| Compound | Symmetry | Case | Functional | Remark | Result |
|---|---|---|---|---|---|
| Ti3NiRhIrGa3 | P-6 | - | r²SCAN | - | unsigned quadrupole coupling constant (QCC) of Ir 486 MHz; max. NQR freq. (Ir) 243 MHz |
| HfMn2S4 | P4122, tetragonal | neutral Vac_Hf center, μ_Hf at the Hf-rich limit | r²SCAN | - | formation energy before relaxation 8.66 eV |
| Ba4SrSn5O15 | P4/mmm | holes | HSE06 with spin–orbit coupling | - | Seebeck coefficient S at T = 900 K and doping concentration 1e+18 cm⁻³ 837 uV/K; Seebeck coefficient S at T = 900 K and doping concentration 1e+19 cm⁻³ 639 uV/K; Seebeck coefficient S at T = 900 K and doping concentration 1e+20 cm⁻³ 441 uV/K; Seebeck coefficient S at T = 900 K and doping concentration 1e+21 cm⁻³ 249 uV/K |
| strontium lutetium oxide | Cmcm, orthorhombic | free holes | HSE06 with spin–orbit coupling | - | Seebeck coefficient S at T = 300 K and doping concentration 1e+18 cm⁻³ 658 uV/K; Seebeck coefficient S at T = 300 K and doping concentration 1e+19 cm⁻³ 460 uV/K; Seebeck coefficient S at T = 300 K and doping concentration 1e+20 cm⁻³ 265 uV/K; Seebeck coefficient S at T = 300 K and doping concentration 1e+21 cm⁻³ 97 uV/K |
| BaSbO2Cl | Cmcm, orthorhombic | Te_Sb center | r²SCAN with HSE06 band edges | further charges may be stable | photoluminescence linewidth at 300 K for recombination of a valence-band hole with the defect in charge state -1 0.72 eV |
| Mg5Au2Ge | Pbam | 197Au Mössbauer spectrum | r²SCAN | - | quadrupole splitting (QS) at the Au site 1.44 mm/s; EFG V_zz (Au) 13.6 ×10²¹ V/m²; asymmetry parameter of the electric field gradient at Au 0.10 |
| Mg2IrB6 | Pbam | 193Ir Mössbauer spectrum | r²SCAN | - | quadrupole splitting (QS) at the Ir site 0.74 mm/s; EFG V_zz (Ir) 4.58 ×10²¹ V/m²; asymmetry parameter of the electric field gradient at Ir 0.51 |
| In4Sr4Ba5 | I4/m, tetragonal | - | r²SCAN | - | EFG V_zz (Sr) 1.38 ×10²¹ V/m²; asymmetry parameter of the electric field gradient at Sr 0.76; unsigned quadrupole coupling constant (QCC) of Sr 10.2 MHz; max. NQR freq. (Sr) 1.61 MHz; EFG V_zz (In) -5.89 ×10²¹ V/m²; asymmetry parameter of the electric field gradient at In 0.44 |
| Cr4Mn5Al | P4/mmm | - | r²SCAN | - | mean-field transition temperature T_MF 1830 K; T_CW -3550 K |
| Ag2IrLa8 | C2/m, monoclinic | - | r²SCAN | - | EFG V_zz (Ir) 39.0 ×10²¹ V/m²; asymmetry parameter of the electric field gradient at Ir 0.49; unsigned quadrupole coupling constant (QCC) of Ir 769 MHz; max. NQR freq. (Ir) 400 MHz |
| TiSn7O16 | Immm | Sb on Sn's site, site 4j at 0.5 0 0.38, in the growth that favours it most | r²SCAN with HSE06 band edges | further charges may be stable | defect formation energy at the valence band maximum (q = 0) 0.17 eV |
| Ir2Co3 | R-3m, rhombohedral | - | r²SCAN with spin–orbit coupling | - | magnetocrystalline anisotropy constant 3.47 MJ/m³; anisotropy energy E_ani 0.45 meV per magnetic atom; anisotropy field B_a 6.6 T; κ (magnetic hardness) 1.58; upper bound on (BH)_max 347 kJ/m³ |
| In3PtPd2Mg3 | P-62m, hexagonal | - | r²SCAN | - | EFG V_zz (Pt) 17.3 ×10²¹ V/m²; asymmetry parameter of the electric field gradient at Pt 0.00 |
| R-3m LaSb5O12(10-14) on Fm-3m KI(110) | - | - | r²SCAN+rVV10 | - | interfacial work of separation 0.32 J/m² |
| Zn2Co3Ti2 | R-3m, rhombohedral | - | r²SCAN with spin–orbit coupling | - | Ti orbital moment for magnetization along the c axis -0.012 μ_B |
| double perovskite NbCoSr2O6 | Fm-3m, cubic | at a temperature of 600 K | r²SCAN+U | - | phonon frequency below which 50% of the heat is carried 148 cm⁻¹; phonon frequency below which 90% of the heat is carried 398 cm⁻¹ |
| RuMg2Ag3O6 | C2/m, monoclinic | - | r²SCAN with spin–orbit coupling | - | Ru orbital moment for magnetization along [304] -0.007 μ_B; Ru orbital moment for magnetization along [1 0 −0.24] -0.010 μ_B |
| W2MnRbO8 | C2/m, monoclinic | - | r²SCAN with spin–orbit coupling | - | Mn orbital moment for magnetization along [1 0 −0.88] -0.046 μ_B; Mn orbital moment for magnetization along [1 −1 2] -0.015 μ_B |
| sanbornite (barium disilicate) | - | Ba_i center, growth conditions most conducive to defect formation | r²SCAN with HSE06 band edges | further charges may be stable | ΔH_f (E_F = E_VBM + E_g/2) 0.98 eV |
| Zn0.2Sn0.2O0.6 glass | - | Co_i center, mean value for the sites sampled | HSE06 | this method failed its lab check; a learned potential made the glass | E(3+/2+) - E_VBM 0.96 eV; E_CBM - E(3+/2+) 1.54 eV |
| LiTaO3 (10−10) (lithium niobate structure) covered by Y (0001) | - | - | r²SCAN+rVV10 | this method failed its lab check | contact angle θ 41 degrees |
| Te51Sb49 glass | - | - | r²SCAN with HSE06's shift | a learned potential made the glass; this method failed a lab check: Tauc gap, between like materials | computed Tauc bandgap E_g 0.590 eV |
| Au6Zn12Ga | R-3 | 197Au Mössbauer spectrum | r²SCAN | - | quadrupole splitting (QS) at the Au site 1.21 mm/s; EFG V_zz (Au) 10.9 ×10²¹ V/m²; asymmetry parameter of the electric field gradient at Au 0.52 |
| LaHgGe | C2/m | - | r²SCAN | - | unsigned quadrupole coupling constant (QCC) of Hg 94.6 MHz; max. NQR freq. (Hg) 51.0 MHz |